crystal; case; method; remark; result
bare, unpassivated amorphous HfO2; "O atom (bonded to H and C, and to Hf of the surface; donating an H bond to O) of intact adsorbed EtOH, areal coverage of 0.84 per square nanometer"; r2SCAN+rVV10; "one small patch, and a learned potential made the glass; at best metastable, as a reacted form is lower"; "interatomic distance between bonded O and H atoms 1.08 Å; interatomic distance between bonded O and C atoms 1.45 Å; bond length between adsorbate O and surface Hf 2.14 Å; H···A contact length of the donated hydrogen bond (A = O) 1.38 Å; height above the topmost non-hydrogen atom of the adsorbate-free surface 0.1 Å"
reaction Ta(NH2)(Cp)* + H* → Ta(NH2)* + CpH* on N-terminated ε-TaN(10-11); -; harmonic transition-state theory on RPBE//rev-vdW-DF2; "the surface itself rearranges; a much lower path may exist; the path's real top is probably higher; only an estimate, as no saddle converged"; "log10 of the forward rate constant in s⁻¹ at 200 °C, per site at unit coverages -18.4; log10 of the forward rate constant in s⁻¹ at 300 °C, per site at unit coverages -12.8; log10 of the forward rate constant in s⁻¹ at 400 °C, per site at unit coverages -8.9; log10 k_b (s⁻¹ per site, unit coverages) at 300 °C 2.6"
dangling bond on an O atom bonded to two Al, near the interface between amorphous Al2O3 and 1L WSe2; 1.3 Å into the amorphous Al2O3 from interface 1, total charge 0, reaction: O-H → bare O + H on a nearby anion; r2SCAN+rVV10 + transition-state theory with a kT/h prefactor; "one path at one site in one model; may include a change elsewhere in the stack; not checked against measurements"; "base-10 logarithm of the zero-point-corrected forward rate in s⁻¹ at 125 °C 7.5; base-10 logarithm of the zero-point-corrected forward rate in s⁻¹ at 400 °C 10.0; zero-point-corrected log10 of the reverse reaction rate in s⁻¹ at 125 °C 8.6; zero-point-corrected log10 of the reverse reaction rate in s⁻¹ at 400 °C 10.6"
β-Si3N4(0001) with 6.0 NH2 and 6.0 NH per nm²; "N atom (in BClH3N2; bonded to 2 H and N; donating an H bond to N) of the adsorbed product of the step N-BCl2* + N2H4 → N-BCl(NHNH2)* + HCl (earlier: BCl3 binds at N-H and loses Cl as HCl), coverage 0.67 per nm²"; r2SCAN+rVV10; the product may have lower forms; "interatomic distance between bonded N and H atoms 1.02 Å; interatomic distance between bonded N atoms 1.42 Å; H···A contact length of the donated hydrogen bond (A = N) 2.31 Å; height above the topmost non-hydrogen atom of the adsorbate-free surface 2.0 Å"
non-crystalline In-Ga oxide of metal composition In:Ga = 1:1; "Ga atom (neighbours O at 1.85, 1.85, 1.93 and 1.96 Å; nearest metal In at 3.05 Å; 1.97 Å from the defect) at an O vacancy with one H 3.2 Å away (charge 0; as H on metal; the missing O was bonded to 1 In and 2 Ga; the metals nearest to the vacant site are In at 1.6 Å, Ga at 2.0 Å, Ga at 2.7 Å, Ga at 3.5 Å and In at 3.7 Å)"; HSE06 on r2SCAN geometries; "not checked against measurements; a learned potential made the glass; this method's Ga and In couplings were 30 to 70% too small in two measured radicals; the isotropic part lacks core polarization; this form is never the stable one in HSE06"; "⁶⁹Ga isotropic hyperfine coupling constant 109 MHz; principal hyperfine parameter A_ii(⁶⁹Ga), smallest by absolute value 90.0 MHz; ⁶⁹Ga hyperfine principal value (intermediate in magnitude) 93.0 MHz; principal ⁶⁹Ga hyperfine coupling constant of largest magnitude 144 MHz"
extra rhodium atom in a bond-switched, ordinary-density glassy SiO2 model; mean of per-cell minimum-energy sites; r²SCAN; "not checked against measurements; the glass is a bond-switching model; inside a band"; (3+/2+) charge transition level above the VBM -1.58 eV
GaN with dual cation substitution by Mg (8.33%) and Hf (8.33%) in the layered-hexagonal (h-BN-type) phase, layers held planar; epitaxially strained to the (0001) plane of the wurtzite phase at 0% biaxial strain, single Ga40Mg4Hf4N48 SQS; r2SCAN+rVV10; -; "average Bader charge of Ga 1.69 e; average Bader charge of Mg 1.70 e; average Bader charge of Hf 2.36 e; average Bader charge of N -1.75 e"
α-cristobalite SiO2(101) with 4.9 single silanols per nm²; band of the symmetric La-O stretch of OH bonded to La (one mode per cell) at the reacting site before the step La-O-H* + Hf(NMe2)4 → La-O-Hf(NMe2)3* + HNMe2 (earlier: LaCp3 binds at O-H and loses Cp as CpH, then H2O replaces the grafted group's Cp with OH, releasing CpH (twice)), 1.6 nm² cell; r2SCAN+rVV10; "not checked against measurements; other bonds also changed, which the equation doesn't show; less sure, as it couples to atoms that were held"; infrared band strength per cell for out-of-plane polarisation 96 km/mol
amorphous Ta2O5 with a surface OH concentration of 4.7 × 10¹⁴ cm⁻²; etch step *Ta + *OH + HBr(g) → *Ta-Br + H2O(g) (HBr turning OH into H2O), site Ta initially bonded to O at 1.86, 1.90, 1.93, 1.97, 2.16 and 2.17 Å, 1.27 nm² cell; r2SCAN+rVV10; "not checked against measurements; a better way to the gas may need less; one patch of a glass that a learned potential made; the surface is metastable, as it has a lower form"; desorption energy E_des of the volatile product 0.27 eV
polar orthorhombic (Pca21) HfO2 with Al on 12.5% of the cation sites and compensating vacancies on 3.12% of the O sites; clamped to the polar phase's (111) plane at -2% biaxial strain, in its own lowest orientation, one quasi-random Hf28Al4O62 cell; HSE06 on r2SCAN+rVV10 geometries; "not checked against measurements; a more distorted form of the stress-free polar phase is lower"; energy difference from the polar Pca2_1 film, E − E_film(Pca2_1) 0.0 meV per formula unit
stibnite (Sb2S3); interstitial Au (Au_i); r2SCAN+rVV10 with HSE06 band edges; a lower state may be missing; "0–0 transition energy for hole capture starting from charge state -1 1.01 eV; Franck–Condon shift for hole capture at charge -1 0.41 eV; spectral width of the emission at T = 300 K (h⁺ capture, initial q = -1) 0.35 eV"
bare Cu(100); ordered monolayer of the carboxylic acid C13H23F3O2 (R-COOH → RCOO* + ½ H2, R = 12,12,12-trifluorododecyl), 3.16 molecules per nm², 1 per cell; r2SCAN+rVV10 on rev-vdW-DF2 geometries; not checked against measurements; "ΔE_rxn per molecule (vs uncoated surface + gas, negative if favourable) -2.17 eV; bare-substrate work function 4.66 eV"